DFT results

| Crystal | Symmetry | System | Functional | Remark | Result |
|---|---|---|---|---|---|
| antipolar orthorhombic (Pbca) Hf0.5Zr0.5O2 with Y on 6.25% of the cation sites and Ta on 6.25% of the cation sites | - | stress-free, one quasi-random Hf14Zr14Y2Ta2O64 cell | r2SCAN meta-GGA | not checked against measurements | relative energy with respect to the ferroelectric Pca2_1 phase -12.9 meV per formula unit |
| 4H-SiC | P63mc | interstitial C, net spin 2 μB at charge 0 and 1 μB at charge -1, in a metastable form at charge -1 | r²SCAN + one-dimensional multiphonon theory with HSE06 coupling | the spin is unsure; such values missed their lab check badly, and real capture can be far faster | direct multiphonon electron capture cross-section at 300 K, charge state 0 1.3e-15 cm² |
| HfO₄Zr | Cmmm, no. 65 | substitutional Fe on the Hf site | r2SCAN meta-GGA | - | local magnetic moment on the Fe atom in charge state 0, within its PAW sphere 3.48 μB; local magnetic moment on the Fe atom in charge state -1, within its PAW sphere 4.16 μB; local magnetic moment on the Fe atom in charge state -2, within its PAW sphere 3.65 μB; local magnetic moment on the Fe atom in charge state -3, within its PAW sphere 3.40 μB |
| a 3-atom Ir cluster on α-cristobalite SiO2(101) with 4.9 Si-CH3 per nm² | - | lowest flat-lying form | r²SCAN+rVV10 | - | d_min(Ir-Ir) in the cluster 2.38 angstrom; d_min(H_surf) 1.76 angstrom; qB(cluster) -0.10 e; μ_spin(cluster), Hirshfeld 2.8 μB; E_adh, frozen free-cluster reference (positive = bound) 1.82 eV |
| the gas-phase dissociative electron attachment e⁻ + AlCl2(NEtMe) → AlCl(NEtMe) + Cl⁻ | - | - | PBE0-D3(BJ)//ωB97X-D3(BJ) | not checked against measurements | thermodynamic energy threshold E_thr at 0 K 1.44 eV |
| Al₂Sn₂Sr₃ | Immm, no. 71 | relaxed using the r2SCAN functional, a the shortest axis and c the longest | PBEsol + Boltzmann transport with a constant relaxation time | the same calculation in r2SCAN missed its lab check on Hall coefficients for a constant mean free path; a component's sign depends on the scattering that is assumed; so anisotropic that a polycrystal's value can lie far from the mean | ordinary low-field Hall coefficient RH for B ∥ a at 295 K (negative for electrons) 1.84 ×10⁻¹⁰ m³/C; ordinary RH at 295 K (H ∥ b, low-field limit, negative if electron-like) -2.17 ×10⁻¹⁰ m³/C; low-field ordinary Hall coefficient RH at 295 K for B ∥ c 5.33 ×10⁻¹⁰ m³/C; direction-averaged ordinary low-field Hall coefficient RH at 295 K (negative for electrons) 1.67 ×10⁻¹⁰ m³/C |
| N₂O on bare NiSi(010), Miller indices referred to the Pnma cell with b as the short axis | - | non-dissociative adsorption, θ = 0.89 nm⁻² | rev-vdW-DF2 | not checked against measurements; may include a relaxation of the slab itself; the thin slab distorts; the surface is metastable, as it has a lower form; at best metastable, as a reacted form is lower in r2SCAN+rVV10; a bond of the surface opens | energy of adsorption, negative when adsorption is favorable -1.60 eV |
| bare TiN(100) | - | reaction Ru(C6H6)(chd) → Ru(chd)* + C6H6* (Ru(C6H6)(chd) = (benzene)(1,3-cyclohexadiene)ruthenium) at a full inhibitor layer of acetic acid (bound by AcOH → C2H3O2* + ½ H2; 5.6 per nm²), less one molecule per cell,, 1.78 nm² cell | rev-vdW-DF2//r²SCAN+rVV10 | not checked against measurements; its electronic state is in doubt | reaction energy with the products still adsorbed, referenced to the separated reactants -0.67 eV |
| GaN | P6₃mc, no. 186 | wurtzite phase, tensile loading along [0001] at a fixed pressure of −2 GPa, remaining stresses relaxed, stress and strain measured from the hydrostatically loaded crystal | r2SCAN meta-GGA | - | lateral strain ε_lat parallel to [2-1-10] at 13.2% axial extension -1.1 %; lateral strain ε_lat parallel to [2-1-10] at 13.8% axial extension -1.1 %; lateral strain ε_lat parallel to [2-1-10] at 14.4% axial extension -1.1 %; lateral strain ε_lat parallel to [2-1-10] at 15% axial extension -1.0 % |
| reaction CN* → C* + N* on Ni-terminated δ-Ni2Si(100) (axes b < a < c) | - | - | RPBE//rev-vdW-DF2 | not checked against measurements | ΔrE for separately adsorbed species 1.73 eV |
| gas-phase dissociative ionization e⁻ + ZnMe(NSi2H6) → Zn(NSi2H6)⁺ + CH3 + 2 e⁻ | - | - | B2GP-PLYP-D3(BJ)//ωB97X-D3(BJ) | not checked against measurements | thermodynamic energy threshold E_thr at 0 K 11.28 eV |
| NTa | P-6m2, no. 187 | WC-type phase, biaxial tension in (10-10), εxx = εyy, σzz = 0, z normal to the plane | r2SCAN meta-GGA | - | strain energy at 0.8% biaxial strain 3.4 meV/atom; strain energy at 2% biaxial strain 21.0 meV/atom; strain energy at 4% biaxial strain 80.5 meV/atom; strain energy at 6% biaxial strain 172.5 meV/atom; strain energy at 8% biaxial strain 291.0 meV/atom; strain energy at 10% biaxial strain 430.4 meV/atom |
| free pair of neutral tellurium and gold atoms | - | lowest potential curve found, separated-atom asymptote set to zero | scalar-relativistic PBE0 | not checked against measurements | interaction potential at an internuclear distance of 1.5 Å 35.43 eV; interaction potential at an internuclear distance of 1.6 Å 21.75 eV; interaction potential at an internuclear distance of 1.8 Å 6.977 eV; interaction potential at an internuclear distance of 2 Å 0.769 eV; interaction potential at an internuclear distance of 2.2 Å -1.631 eV; interaction potential at an internuclear distance of 2.4 Å -2.332 eV |
| Si(111) terminated with one H per outermost Si atom | - | etch step (*Si)SiCl3 → *SiCl + SiCl2(g) (SiCl2 leaving; once the site has reacted with 2 HCl), 1.15 nm² surface cell | rev-vdW-DF2//r²SCAN+rVV10 | r2SCAN+rVV10 missed its lab check on desorption | ΔE_rxn (to separated products) 1.50 eV; desorption energy of the gaseous reaction product 0.34 eV |
| SiMe2(NMe2)2 adsorbed on amorphous HfO2 with 6.7 OH per nm² | - | non-dissociative adsorption, θ = 0.84 nm⁻² | HSE06-D3//r²SCAN+rVV10 | not checked against measurements; one small patch, and a learned potential made the glass | energy of adsorption, negative when adsorption is favorable -1.34 eV |
| Sc_Al + V_N complex at the (21-30)-plane 180° domain wall in wurtzite AlN | - | stepped IDB* (a kink each 2½ cells), propagating through movement of those kinks, net defect charge +1, defect coordinates (0.333, 0.667, 0) and (0.333, 0.667, 0.5) referred to the cell of the nonpolar parent phase, one defect in each 82 Å² of wall | PBEsol on r²SCAN+rVV10 geometries | not checked against measurements; uncorrected for its images' field, which can attract the wall | barrier to the wall stepping through the defect in the more favorable direction 0.525 eV; domain-wall step barrier through the defect, harder direction 0.532 eV; Ea for domain-wall motion past the defect (overall, easy direction) 1.182 eV; overall activation energy for the domain wall to cross the defect, harder direction 1.448 eV |
| dissociative electron ionisation of an isolated MoO₂Br₂ molecule into MoOBr₂⁺, atomic oxygen and 2 outgoing electrons | - | - | ωB97M-V//ωB97X-D3(BJ) | not checked against measurements | thermodynamic energy threshold E_thr at 0 K 14.85 eV |
| zinc blende AsGa | - | antisite Ga on the As sublattice, charge -1, spin 1/2, about C3v symmetry, nucleus: As with 4 Ga at 2.44 to 2.48 Å, 3.95 Å from the atom with the most spin, mean of 3 alike | HSE06 hybrid DFT | the isotropic part lacks core polarization; in a test radical the isotropic part was over 25% off the all-electron value | ⁷⁵As A-tensor principal value closest to zero 25.7 MHz; intermediate-magnitude principal value of the ⁷⁵As hyperfine tensor 26.6 MHz; principal HFCC A(⁷⁵As), greatest in magnitude 65.5 MHz |
| gaseous Hf(OH)3 | - | name: trihydroxohafnium | PBE0-D3(BJ)//ωB97X-D3(BJ) | not checked against measurements | vertical ionization potential 6.70 eV; adiabatic ionization potential 6.42 eV; EA (vertical) 0.23 eV; adiabatic EA 0.42 eV; E(neutral) − E(anion) at the anion's equilibrium geometry 1.05 eV |
| hydroxylated α-Al₂O₃(0001) slab bearing 15.3 bridge-bonded OH per nm² | - | etch step *Al + *OH + HF(g) → *Al-F + H2O(g) (HF turning OH into H2O), 1.37 nm² surface cell | HSE06-D3(BJ)//r²SCAN+rVV10 | not checked against measurements; a lower path may exist | activation barrier relative to the adsorbed state 1.95 eV; apparent activation barrier relative to the separated reactants 1.06 eV; reverse activation barrier relative to the adsorbed products 2.22 eV |
| wurtzite Al0.75Sc0.25N with Zn on 4.17% of the cation sites and O on 4.17% of the anion sites | - | stress-free, one quasi-random Al34Sc12Zn2N46O2 cell | DFT (PBEsol) | the same calculation in r2SCAN+rVV10 missed its lab check | εxx^∞ (x ⊥ c) 5.21; ε∞ (E ∥ c) 5.46 |
| the aqueous conversion of [Ti(NH3)(OH)4] (trigonal bipyramidal, singlet) to [TiO(NH3)(OH)2] (tetrahedral, singlet) | - | balanced by liquid water | r²SCAN-D4/SMD//B3LYP-D4 with no outer waters | not checked against measurements | standard free energy change ΔG° at 25 °C 20.0 kJ mol⁻¹ |
| Si₂Ta | P6₂22, no. 180 | substitutional B on the Si site | LAK + defect scattering theory | not checked against measurements | orientationally averaged specific residual resistivity (dilute limit) 5.03 μΩ cm per at.% |
| B-Nb₂O₅ | - | substitutional Sc on the Nb site, using elemental reference phases for the atomic chemical potentials | rev-vdW-DF2 with HSE06 band edges | not checked against measurements | formation energy with the Fermi level at midgap 0.74 eV; q minimizing the formation energy E_f(q) at EF = Eg/2 above the VBM -2 e |